compound	case	functional	remark	E_B(Ta 4f7/2) (E_F = 0, calibrated to one experimental line) [eV]
distorted form of the adsorbate-free c-TaN(100) surface	surface Ta atom (bonded to 5 N, and to N of the adsorbate; 0.6 Å below the adsorbate-free surface's top heavy atom) beside intact adsorbed NMe3, at a coverage of 0.65/nm²	r²SCAN ΔSCF on r²SCAN+rVV10 geometries	its lab check passed, but had no case like this; the thin slab distorts; the surface is metastable, as it has a lower form; the slab is probably too thin, so it may be 0.4 eV off; its calibration, in a metal, may not carry over	23.93